First-principles data

Ti3NbCN3 (space group Cm) / PBEsol / lowest optical phonon at the zone centre (negative if imaginary) 182.4 cm⁻¹
Y2AlSnGe2, (100) slab, about 10 Å thick (on the ordered crystal's own axes), with Sc for the outermost Y / PBE (remark: doubtful) / density of states within about 0.2 eV of the Fermi level 0.527 states/eV per atom
AlB2N3 (space group I-4m2), (100) surface, 6.8 Å film / PBEsol / ionization energy 5.38 eV
PdNi (space group R-3m), (10-10) surface, 3.8 Å film / PBEsol / surface energy 2.09 J/m2
CoTiF6 (space group Fm-3m) / r2SCAN (remark: not the ground state) / density of states within about 0.4 eV of the Fermi level 0.493 states/eV per atom / spin polarisation near the Fermi level -100 % / largest spin moment on one atom 2.661 μB
Re2N (space group P63/mmc), F substituting for N, 1 in 8 / PBEsol / substitution energy 1.33 eV
NbWS2Se2 (space group P-6m2) / r2SCAN (remark: doubtful) / density of states within about 0.4 eV of the Fermi level 0.404 states/eV per atom
pyrite-type HAlO2, (001) surface, 11.9 Å film / MACE-MPA-0 (machine-learned potential) / surface energy 0.67 J/m2; vs measured: HAlO2 (boehmite, Cmcm): mean surface energy 0.5 J/m²
HfVN2 (space group P-6m2), (11-20) surface, 5.3 Å film / PBEsol / surface energy 1.53 J/m2
SnSiSSe3, sheet / HSE03 (remark: doubtful) / electron affinity 5.56 eV
BiSbSe3 (space group R3m), sheet, 2 layers / PBE+D3(BJ) / mean distance to the nearest neighbour 2.862 Å / height between the outermost atoms 16.43 Å / mean spacing of the layers 9.477 Å
Fe3CoNi2 (space group Pmmm) / PBE / density of states within about 0.2 eV of the Fermi level 0.883 states/eV per atom / spin polarisation near the Fermi level -58.40 % / largest spin moment on one atom 2.651 μB
TaMoS2Se2 (space group P3m1), neutral Mo vacancy, 24-atom cell, from the pure elements / PBE+D3(BJ) / defect formation energy 5.76 eV
CdZn3O4 (space group P3m1), (11-20) surface, 5.0 Å film / r²SCAN+D3(BJ) / electron affinity 4.43 eV
Zn4S2SeTe (space group Cm) / LDA (remark: doubtful: it includes the strain energy of another functional's geometry) / energy of formation -0.69 eV/atom
In2Ga2AlAs4P (space group Cm) / PBEsol / mean electron mass 0.04 m_e
cotunnite-type CaF2, In-on-Ca substitution, 1 in 8 / HSE06@PBE (remark: doubtful) / calculated widest gap near the Fermi level 4.482 eV; vs measured: undoped CaF2 (Fm-3m): band gap 12.0 eV (approximate value)
TaTiAl8 (space group P2/m) / PBE / lattice constant a 5.123 Å / lattice constant b 2.944 Å / lattice constant c 11.28 Å
Bi2InSbS6 (space group Cm), 2D sheet, 2 layers / PBE+D3 (remark: doubtful) / ionization energy 6.39 eV
Ba2N (space group R-3m) / PBEsol / density of states within about 0.2 eV of the Fermi level 0.666 states/eV per atom / mean Fermi velocity 2.808 10⁵ m/s
Bi2SbAsSe3Te3 (space group Pm) / PET-OMat-S+D3(BJ) (machine-learned potential) / bulk modulus 39 GPa
Sb4S3Se3 (space group Pmn2_1), 2D sheet, 1 layer / PBE0@PBE (remark: doubtful) / ionization energy 6.17 eV
Hf2CN (space group R-3m), (11-20) surface, 4.8 Å film / r2SCAN / density of states within about 0.2 eV of the Fermi level 0.466 states/eV per atom
HfMoN2 (space group P-6m2) / PBEsol / energy of formation -1.12 eV/atom
Ag2O (space group Cmme), Pb substituting for Ag (site 1 of 2), under +1.6% of biaxial strain in the (110) plane, 1 in 16 / PBEsol / lattice constant a 6.700 Å / lattice constant b 6.758 Å / lattice constant c 4.807 Å / mean distance from the doped site to its 2 nearest neighbours 2.351 Å / change in volume per atom 2.985 %
Cd2HgTe3 (space group I-4m2), (100) surface, 4.7 Å film / r²SCAN+D4 (remark: doubtful: it includes the strain energy of another functional's geometry) / surface energy 0.26 J/m2
Sc2InN3 (space group P-3m1), (10-10) surface, 5.6 Å film / PBE / calculated band gap 0.00 eV
Pt3S2Se4 (space group C2/m), (010) surface, 11.1 Å film / PBEsol / mean distance to the nearest neighbour 2.390 Å / distance between the film's outermost nuclei 9.348 Å / shortest distance between two atoms 2.313 Å
MgSnN2 (space group P3m1), under -2% of biaxial strain in the (0001) plane / PBE / lattice constant a 3.384 Å / lattice constant c 5.666 Å
Co2AlFe (space group P4/mmm) / PET-OMat-S (machine-learned potential) / energy of mixing from CoFe and CoAl in the Pm-3m structure 7.434 meV/atom
GeSi7 (space group R3), neutral Ge-on-Si antisite (site 2 of 3), 32-atom cell, Ge-rich / PBEsol / defect formation energy 0.19 eV
Al (space group Fm-3m), (110) surface, 8.5 Å film / r2SCAN / density of states within about 0.2 eV of the Fermi level 0.524 states/eV per atom